Simulation summary

CuNb$_4$Si (P4/mcc) was studied in r2SCAN, where its mean atoms-in-molecules (AIM) basin volume for Nb equals 16.4 Å3, its mean atoms-in-molecules (AIM) basin volume for Cu equals 14.8 Å3 and its mean atoms-in-molecules (AIM) basin volume for Si equals 16.4 Å3.

Within r2SCAN+rVV10, C18H15NO4 (P-1) is found to have a mean atoms-in-molecules (AIM) basin volume for C of 9.4 Å3, a mean atoms-in-molecules (AIM) basin volume for H of 6.1 Å3, a mean atoms-in-molecules (AIM) basin volume for O of 14.6 Å3 and a mean atoms-in-molecules (AIM) basin volume for N of 13.4 Å3.

C$_6$H$_{16}$Ag$_2$Cl$_4$N$_2$ (P2$_1$/c) was studied in r2SCAN+rVV10, where its mean atoms-in-molecules (AIM) basin volume for Ag equals 21.5 Å3, its mean atoms-in-molecules (AIM) basin volume for C equals 8.1 Å3, its mean atoms-in-molecules (AIM) basin volume for N equals 10.1 Å3, its mean atoms-in-molecules (AIM) basin volume for H equals 5.3 Å3 and its mean atoms-in-molecules (AIM) basin volume for Cl equals 30.3 Å3.

CrMgKTe$_3$ (P2$_1$/m) was studied in r2SCAN+rVV10, where its mean atoms-in-molecules (AIM) basin volume for K equals 22.9 Å3, its mean atoms-in-molecules (AIM) basin volume for Mg equals 6.8 Å3, its mean atoms-in-molecules (AIM) basin volume for Cr equals 13.3 Å3 and its mean atoms-in-molecules (AIM) basin volume for Te equals 46.7 Å3.

PdAg$_2$SrF$_6$ (P2$_1$/c) was studied in r2SCAN, where its mean atoms-in-molecules (AIM) basin volume for Ag equals 20.5 Å3, its mean atoms-in-molecules (AIM) basin volume for Sr equals 16.3 Å3, its mean atoms-in-molecules (AIM) basin volume for Pd equals 15.9 Å3 and its mean atoms-in-molecules (AIM) basin volume for F equals 13.5 Å3.

Within r2SCAN+rVV10, Cu(C4H4N2)(SCN) (P21) is found to have a mean atoms-in-molecules (AIM) basin volume for Cu of 13.8 Å3, a mean atoms-in-molecules (AIM) basin volume for C of 10.4 Å3, a mean atoms-in-molecules (AIM) basin volume for N of 14.8 Å3, a mean atoms-in-molecules (AIM) basin volume for H of 5.7 Å3 and a mean atoms-in-molecules (AIM) basin volume for S of 23.7 Å3.

SrFe$_3$O$_{13}$P$_3$ (P2$_1$/m) was studied in r2SCAN+U, where its mean atoms-in-molecules (AIM) basin volume for Sr equals 16.9 Å3, its mean atoms-in-molecules (AIM) basin volume for Fe equals 8.2 Å3, its mean atoms-in-molecules (AIM) basin volume for P equals 2.8 Å3 and its mean atoms-in-molecules (AIM) basin volume for O equals 15.2 Å3.

GaNb$_4$C$_3$ (P6$_3$/mmc) was studied in r2SCAN, where its mean atoms-in-molecules (AIM) basin volume for Nb equals 12.3 Å3, its mean atoms-in-molecules (AIM) basin volume for Ga equals 19.6 Å3 and its mean atoms-in-molecules (AIM) basin volume for C equals 11.4 Å3.

Within r2SCAN, Sc$_2$ErK$_3$S$_6$ (C2/m) is found to have a mean atoms-in-molecules (AIM) basin volume for K of 20.5 Å3, a mean atoms-in-molecules (AIM) basin volume for Er of 14.8 Å3, a mean atoms-in-molecules (AIM) basin volume for Sc of 10.4 Å3 and a mean atoms-in-molecules (AIM) basin volume for S of 31.4 Å3.

Within r2SCAN, NiCo$_4$ (I4/m) is found to have a mean atoms-in-molecules (AIM) basin volume for Co of 10.7 Å3 and a mean atoms-in-molecules (AIM) basin volume for Ni of 10.9 Å3.

C$_5$H$_{16}$ClN$_2$O$_4$PPd (P$\bar{1}$) was studied in r2SCAN+rVV10, where its mean atoms-in-molecules (AIM) basin volume for N equals 10.1 Å3, its mean atoms-in-molecules (AIM) basin volume for H equals 4.9 Å3, its mean atoms-in-molecules (AIM) basin volume for Pd equals 17.8 Å3, its mean atoms-in-molecules (AIM) basin volume for C equals 8.6 Å3, its mean atoms-in-molecules (AIM) basin volume for P equals 3.6 Å3 and its mean atoms-in-molecules (AIM) basin volume for O equals 18.1 Å3.

W$_2$Pr$_2$O$_9$ (P2$_1$/c) was studied in r2SCAN, where its mean atoms-in-molecules (AIM) basin volume for Pr equals 16.6 Å3, its mean atoms-in-molecules (AIM) basin volume for W equals 8.9 Å3 and its mean atoms-in-molecules (AIM) basin volume for O equals 13.2 Å3.

Within r2SCAN, In$_2$AuRh (P4/mmm) is found to have a mean atoms-in-molecules (AIM) basin volume for Rh of 18.4 Å3, a mean atoms-in-molecules (AIM) basin volume for Au of 22.0 Å3 and a mean atoms-in-molecules (AIM) basin volume for In of 16.0 Å3.

YAg8Al4 (I4/mmm) was studied in r2SCAN, where its mean atoms-in-molecules (AIM) basin volume for Y equals 16.4 Å3, its mean atoms-in-molecules (AIM) basin volume for Ag equals 20.8 Å3 and its mean atoms-in-molecules (AIM) basin volume for Al equals 11.4 Å3.

Ag$_4$Pt$_4$Pd (I4/mmm) was studied in r2SCAN, where its mean atoms-in-molecules (AIM) basin volume for Pd equals 16.0 Å3, its mean atoms-in-molecules (AIM) basin volume for Pt equals 17.3 Å3 and its mean atoms-in-molecules (AIM) basin volume for Ag equals 14.8 Å3.

Within r2SCAN+rVV10, ordered La$_2$Sn$_{0.5}$Ge$_{0.5}$Te (P2/m) is found to have a mean atoms-in-molecules (AIM) basin volume for La of 24.8 Å3, a mean atoms-in-molecules (AIM) basin volume for Sn of 43.8 Å3, a mean atoms-in-molecules (AIM) basin volume for Ge of 39.1 Å3 and a mean atoms-in-molecules (AIM) basin volume for Te of 44.2 Å3.

TiMoZn4 (F-43m) was studied in r2SCAN, where its mean atoms-in-molecules (AIM) basin volume for Ti equals 11.2 Å3, its mean atoms-in-molecules (AIM) basin volume for Mo equals 19.1 Å3 and its mean atoms-in-molecules (AIM) basin volume for Zn equals 13.5 Å3.

anhydrous carnotite (VUKO$_6$) was studied in r2SCAN, where its mean atoms-in-molecules (AIM) basin volume for K equals 21.1 Å3, its mean atoms-in-molecules (AIM) basin volume for U equals 14.1 Å3, its mean atoms-in-molecules (AIM) basin volume for V equals 7.1 Å3 and its mean atoms-in-molecules (AIM) basin volume for O equals 16.5 Å3.

Pd$_9$Mn$_2$Cr (P4/mmm) was studied in r2SCAN, where its mean atoms-in-molecules (AIM) basin volume for Cr equals 10.7 Å3, its mean atoms-in-molecules (AIM) basin volume for Mn equals 10.8 Å3 and its mean atoms-in-molecules (AIM) basin volume for Pd equals 16.2 Å3.

Within r2SCAN+rVV10, RbFrO$_2$ (C2/c) is found to have a mean atoms-in-molecules (AIM) basin volume for Fr of 39.3 Å3, a mean atoms-in-molecules (AIM) basin volume for Rb of 26.7 Å3 and a mean atoms-in-molecules (AIM) basin volume for O of 16.1 Å3.

BeTe (F-43m) was studied in r2SCAN, where its mean atoms-in-molecules (AIM) basin volume for Be equals 3.0 Å3 and its mean atoms-in-molecules (AIM) basin volume for Te equals 42.2 Å3.

Within r2SCAN, PdRh$_5$Sc$_6$ (Immm) is found to have a mean atoms-in-molecules (AIM) basin volume for Sc of 10.2 Å3, a mean atoms-in-molecules (AIM) basin volume for Rh of 23.4 Å3 and a mean atoms-in-molecules (AIM) basin volume for Pd of 22.8 Å3.

Pt$_2$LaCa (Fm$\bar{3}$m) was studied in r2SCAN, where its mean atoms-in-molecules (AIM) basin volume for Ca equals 12.9 Å3, its mean atoms-in-molecules (AIM) basin volume for La equals 20.3 Å3 and its mean atoms-in-molecules (AIM) basin volume for Pt equals 28.8 Å3.

TlPt$_4$Sr (F$\bar{4}$3m) was studied in r2SCAN, where its mean atoms-in-molecules (AIM) basin volume for Sr equals 15.8 Å3, its mean atoms-in-molecules (AIM) basin volume for Pt equals 19.7 Å3 and its mean atoms-in-molecules (AIM) basin volume for Tl equals 20.9 Å3.